Calculated properties

Formula & Symmetry & Method & Result \\
\hline
SrIr2Sb2 & P4/nmm & DFT (r2SCAN) & electronic density of states N(EF) with SO coupling 0.45 per eV per atom \\
Rh5IrPt6 & Immm & DFT (r2SCAN) & electronic density of states N(EF) with SO coupling 1.42 per eV per atom; atomization energy per atom with SOC 5.31 eV per atom \\
Li2RhPtCd2In2 & P-4m2, tetragonal & DFT (r2SCAN) & electronic density of states N(EF) with SO coupling 0.33 per eV per atom \\
Sc2HfPd5 & Pbam, orthorhombic & DFT (r2SCAN) & electronic density of states N(EF) with SO coupling 0.54 per eV per atom \\
Mg2ZrPt9 & P4/mmm, tetragonal & DFT (r2SCAN) & electronic density of states N(EF) with SO coupling 0.75 per eV per atom; atomization energy per atom with SOC 5.39 eV per atom \\
Zr2Ta4In3C3 & C2/c, monoclinic & DFT (r2SCAN) & electronic density of states N(EF) with SO coupling 0.27 per eV per atom \\
V11Ir & Immm, orthorhombic & DFT (r2SCAN) & electronic density of states N(EF) with SO coupling 1.16 per eV per atom; atomization energy per atom with SOC 4.99 eV per atom \\
IrCuSn4 & I4/mcm & DFT (r2SCAN) & electronic density of states N(EF) with SO coupling 0.18 per eV per atom \\
BaPt2Ga3 & Cmcm, orthorhombic & DFT (r2SCAN) & electronic density of states N(EF) with SO coupling 0.38 per eV per atom \\
NdRuSn3 & Pm-3n, cubic & DFT (r2SCAN) & electronic density of states N(EF) with SO coupling 0.50 per eV per atom \\
LaPdPtAl & R3m, rhombohedral & DFT (r2SCAN) & electronic density of states N(EF) with SO coupling 0.51 per eV per atom \\
HfTiSn & P63/mmc & DFT (r2SCAN) & electronic density of states N(EF) with SO coupling 0.20 per eV per atom \\